Computed values

LAK predicts that Nb4AlN5 [C2/m] (-3% biaxial strain in the (100) plane) has an electronic density of states near the Fermi level (within about 0.2 eV) of 0.312 states/eV per atom.